Calculated properties

Task: estimate the WC result for C11b tungsten disilicide.
Answer: N(E) within ~0.2 eV of EF 0.086 states/eV per atom and total energy with respect to the P6222 structure -67.89 meV atom⁻¹

Q: What does LDA (VWN) give for HfMoS4 (space group P-6m2, hexagonal) (remark: doubtful)?
A: The N(E) within ~0.2 eV of EF is 0.152 states/eV per atom.

Q: What does DFT (PBEsol) give for InBSb2 (space group R3m)?
A: The N(E) within ~0.2 eV of EF is 0.235 states/eV per atom and the average electron speed at the Fermi level is 4.673 10⁵ m/s.

Task: estimate the DFT (PBE) result for In2AlP2Sb (space group P3m1).
Answer: N(E) within ~0.2 eV of EF 0.049 states/eV per atom

Q: What does optB88-vdW give for Zn2Cd2O3S (space group P4/mmm, tetragonal) (remark: doubtful)?
A: The N(E) within ~0.2 eV of EF is 0.108 states/eV per atom.

Q: What does vdW-DF-C09 give for La2AuGe3Si3 (space group Amm2, orthorhombic) (under 1 GPa pressure)?
A: The N(E) within ~0.2 eV of EF is 0.263 states/eV per atom.

Task: estimate the RPBE result for NiCu2Al (space group F-43m, cubic).
Answer: N(E) within ~0.2 eV of EF 0.422 states/eV per atom and average electron speed at the Fermi level 7.866 10⁵ m/s

Q: What does DFT (PBEsol) give for CoCuAl2 (space group P4/mmm, tetragonal) (under 6 GPa pressure)?
A: The N(E) within ~0.2 eV of EF is 0.461 states/eV per atom, the average electron speed at the Fermi level is 4.755 10⁵ m/s and the DOS spin polarization near EF is 5.36 %.